{"compound": "reaction Pt(CH3)2(cod)(g) + 45/2 O3(g) → Pt(s) + 10 CO2(g) + 13/2 H2(g) + 45/2 O2(g) + 5/2 H2O(g)", "system": "cod: 1,5-cyclooctadiene", "method": "rev-vdW-DF2", "remark": "this method missed its lab check, putting depositions too far uphill", "ΔE_rxn (electronic) [eV]": -74.19, "free energy of reaction, ΔGr, at 200 °C and a partial pressure of 1 bar for each gas [eV]": -86.84, "free energy of reaction, ΔGr, at 300 °C and a partial pressure of 1 bar for each gas [eV]": -89.31, "free energy of reaction, ΔGr, at 400 °C and a partial pressure of 1 bar for each gas [eV]": -91.76}
{"compound": "overall reaction ZrI₄(g) + (4/3) Si₃H₈(g) = ZrSi₂(s) + 2 SiI₂(g) + (16/3) H₂(g)", "method": "optB88-vdW//rev-vdW-DF2", "remark": "this method missed its lab check, putting depositions too far uphill", "ΔE_rxn (electronic) [eV]": 2.70, "free energy of reaction, ΔGr, at 200 °C and a partial pressure of 1 bar for each gas [eV]": -0.22, "free energy of reaction, ΔGr, at 300 °C and a partial pressure of 1 bar for each gas [eV]": -0.76, "free energy of reaction, ΔGr, at 400 °C and a partial pressure of 1 bar for each gas [eV]": -1.31}
{"compound": "reaction Co(acac)2(g) + Si2H6(g) → CoSi2(s) + 6/5 CH2CCCCH2(g) + 4 CO(g) + 38/5 H2(g)", "system": "acac: acetylacetonate", "method": "rev-vdW-DF2", "remark": "this method missed its lab check, putting depositions too far uphill", "ΔE_rxn (electronic) [eV]": 8.70, "free energy of reaction, ΔGr, at 200 °C and a partial pressure of 1 bar for each gas [eV]": 0.15, "free energy of reaction, ΔGr, at 300 °C and a partial pressure of 1 bar for each gas [eV]": -1.32, "free energy of reaction, ΔGr, at 400 °C and a partial pressure of 1 bar for each gas [eV]": -2.80}